Calculated properties

[r2SCAN+SOC] Nb6CP2 (space group C2/m, #12), Ti replacing Nb (14-fold site), 1/18 substitution: density of states N(E) averaged over approximately EF ± 0.4 eV = 0.429 states/eV per atom
[HSE06+D3] Ge2PtSe2Te2 (space group C2/m, #12), two-dimensional structure, thickness of 2 layers: ionization potential = 5.69 eV
[DFT-PBEsol] HfMn4P2 (space group P42/mnm, #136): min. optical phonon freq. at Γ (imag. as negative) = 89.97 cm-1
[MACE-MPA-0 (machine-learned potential)] Zr5AlSn3 (space group P63/mcm, #193), Si replacing Al, 1/4 substitution: substitutional energy = -1.11 eV
[PET-OMat-S (machine-learned potential)] ilmenite CdSnO3 (space group R-3, #148), Ta replacing Cd, 1/8 substitution: substitutional energy = -2.21 eV
[vdW-DF-cx] Bi2Sb4S2Te7 (space group P3m1), neutral Te vacancy (site 3 of 7), 45-atom cell, from the pure elements (remark: doubtful: it includes the strain energy of another functional's geometry): energy of formation = 1.71 eV
[DFT-PBEsol] TiCo2Al (100) (space group Imm2, #44), 9.2-Å-thick slab: mean nearest-neighbor separation = 2.401 Å, slab thickness between the outermost nuclei = 7.923 Å, minimum nearest-neighbour distance = 2.337 Å
[optPBE-vdW] wurtzite InAs (space group P63mc), Bi substituting for In, 1 in 18 (remark: doubtful): net spin magnetisation per cell = 0.247 μB, max. atomic spin moment ms = 0.024 μB
[SevenNet-l3i5+D3(BJ) (machine-learned potential)] Sr3SnGe2F18 (space group R32, #155): Voigt–Reuss–Hill shear modulus = 8.08 GPa, E_Hill = 22.60 GPa, highest Gamma-point phonon wavenumber of the calculated cell = 595.9 cm-1, ΔH_mix relative to SrSnF6 (P312) and SrGeF6 (P312) = -0.532 meV per atom, νH = 0.398, speed of sound (longitudinal, polycrystalline) = 3.565 km s⁻¹
[DFT-PBEsol] TiIr2Cu (space group P4/mmm, #123), neutral Ir-site vacancy, relative to the pure elements, supercell of 32 atoms: energy of formation = 2.08 eV
[DFT-PBEsol] Pd5Ni (space group R32, #155), Ag replacing Pd (next to 3 Ni and 9 Pd), 1/20 substitution: density of states N(E) averaged over approximately EF ± 0.4 eV = 1.620 states/eV per atom, spin polarisation of the electronic states near the Fermi level = -39.16 %, net spin magnetisation per cell = 9.46 μB, max. atomic spin moment ms = 0.961 μB
[DFT (r2SCAN)] Ti4AuSbN2 (space group P-6m2, #187), neutral Sb-site vacancy, relative to the pure elements, supercell of 32 atoms (remark: doubtful: the cell, or its vacuum, may be too small for this result): energy of formation = 0.30 eV
[DFT (r2SCAN)] La3ScNi8 (space group Cm, #8), neutral La-site vacancy (next to 4 La and 12 Ni), relative to the pure elements, supercell of 36 atoms: energy of formation = -0.28 eV
[DFT-PBEsol] VAl12 (space group Im-3, #204): density of states N(E) averaged over approximately EF ± 0.4 eV = 0.532 states/eV per atom, Voigt–Reuss–Hill shear modulus = 35.98 GPa, E_Hill = 95.08 GPa, C11 = 139.7 GPa, C12 = 63.09 GPa, C44 = 34.50 GPa
[PET-OMAD-S (machine-learned potential)] CaPtGe (space group Imm2, #44): bulk modulus B = 92 GPa
[DFT-PBEsol] L21 MnRu2Sb, Cr replacing Mn, 1/8 substitution: density of states N(E) averaged over approximately EF ± 0.4 eV = 0.545 states/eV per atom, spin polarisation of the electronic states near the Fermi level = 89.53 %, net spin magnetisation per cell = 31.09 μB, max. atomic spin moment ms = 3.544 μB
[sX-LDA] Al3As2Sb (010) (space group Pmn21, #31), 12.4-Å-thick slab: electron affinity = 4.42 eV
[HSEsol] CuClI (010) (space group P-1, #2), 11.7-Å-thick slab: workfunction = 6.82 eV
[hybrid DFT (HSE06)] ScCuSeS (space group Cm, #8): bulk modulus B = 76 GPa
[hybrid DFT (HSE06)] LaTl5Te4 (space group C2/m), (010) surface, 6.9 Å film: calculated electronic band gap = 1.18 eV
[hybrid DFT (HSE06)] inverse perovskite Sr3SnO: calculated energy gap between occupied and unoccupied states = 0.196 eV, calculated widest band gap in the vicinity of the Fermi level = 0.259 eV
[r2SCAN+D3(BJ)-ATM] SnBiSbTe4, neutral Sn-site vacancy (site 2 of 2) in a sheet, relative to the pure elements, supercell of 28 atoms (remark: doubtful: it includes the strain energy of another functional's geometry): energy of formation = 1.42 eV
[DFT (r2SCAN)] Al4P2BiAs (space group I-4, #82): bulk modulus B = 73 GPa
[OFR2] Cr4Ru (space group I4/m, #87): mean atomic volume = 11.6 Å³ per atom